Simulation summary

## InGaZnO4 in a low-density amorphous state at 4.75 g/cm³, O atom (bonded to 2 In and 1 Zn; 3.28 Å from the defect) at an O vacancy (charge +2; the missing O was bonded to 2 In and 1 Ga; nearest metals In at 2.1 Å, In at 2.3 Å, Ga at 2.7 Å, Ga at 3.3 Å and Ga at 3.9 Å)
DFT-r2SCAN results
remark: not checked against measurements; a learned potential made the glass; without the cell's charged background, about 0.2 eV higher per unit of positive charge; with the core hole its sign may differ
O 1s binding energy shift in the initial-state approximation, relative to the O mean in the pristine film: 0.60 eV
defect-induced initial-state shift in the O 1s binding energy of the same atom: 0.27 eV